Compound & Case & Theory & Remark & O 1s XPS binding energy shift vs. the mean over O atoms in the defect-free film [eV] \\
\hline
non-crystalline InGaZnO4 & O atom (of a hydroxyl; neighbours Ga at 1.95 Å (which has 4 O), In at 2.24 Å (6 O), In at 2.57 Å (5 O); H at 0.969 Å; 0.97 Å from the defect) at interstitial H (charge +1; as a hydroxyl; nearest metals Ga at 2.5 Å, In at 2.6 Å, In at 2.8 Å, Zn at 2.8 Å and Ga at 2.8 Å) & r2SCAN ΔSCF & a learned potential made the glass; without the cell's charged background, about 0.2 eV higher per unit of positive charge & 1.87 \\